First-principles data

Q: What does HSE06 give for cubic SbRh3 [Pm-3m] (+1.2% (001) biaxial strain)?
A: The theoretical E_gap is 0.0 eV.

Task: estimate the r2SCAN result for tetragonal Cd2GeSe4 [I-42m] (+0.8% (001) biaxial strain).
Answer: ε(0) 10

Q: What does r2SCAN give for rhombohedral NbYMg2O6 [R3] (remark: doubtful)?
A: The electron band mass is 2.14 m_e.

Q: What does PBEsol give for Ti4S7O [P1]?
A: The volume is 19 Å^3/atom.

Q: What does PBEsol give for Al3RhGa2 [Immm]?
A: The volume is 16 Å^3/atom.

Task: estimate the r2SCAN+D3(BJ)-ATM result for orthorhombic HgMgS2 [Pmc2_1].
Answer: E_form -1.0 eV/atom

Task: estimate the LDA result for monoclinic Ga6InP4Sb3 [Cm] (remark: doubtful: it includes the strain energy of another functional's geometry).
Answer: E_form -0.2 eV/atom

Task: estimate the PBEsol result for TaV2W2Mo [Amm2].
Answer: v_L (polycrystal) 5.175 km/s, transverse sound velocity v_t of the polycrystalline aggregate 2.524 km/s and Debye temperature Θ_D from the average sound velocity 342.0 K

Q: What does PET-OMAD-S (machine-learned potential) give for Cu3Au2Sn [C2/m] (-2% biaxial strain in the (010) plane) (remark: without LO-TO splitting)?
A: The highest optical phonon frequency at Γ is 186 cm⁻¹.

Q: What does r2SCAN+SOC give for Ti4O [Pm-3m] (on the lattice of Zr4O)?
A: The density of electronic states g(E) within roughly 0.2 eV on either side of the Fermi level is 0.874 states/eV per atom.

Q: What does r2SCAN+SOC give for BSi2As [I-42d] (+0.5% biaxial strain in the (100) plane)?
A: The elastic strain energy is 0.593 meV atom⁻¹ and the average in-plane stress (tensile positive) is 1.163 GPa.

Task: estimate the PBEsol result for trigonal AlGa5As2Sb4 [P3m1] (at the lattice parameters of Ga5AlP2Sb4).
Answer: wavenumber of the lowest-lying optical phonon at the Brillouin zone centre (negative if imaginary) 29.67 cm⁻¹